First-principles data

* MgTi4C2N3 (P3m1): r2SCAN magnetic moment 0.00 μB/atom